Simulation summary

Fe2Co3Pt3 (Pmmm)
functional: r²SCAN + spin-orbit coupling
orbital magnetic moment of iron with spins along the a axis: 0.064 μ_B
μ<sub>orb</sub> of Fe (spins ∥ b): 0.072 μ_B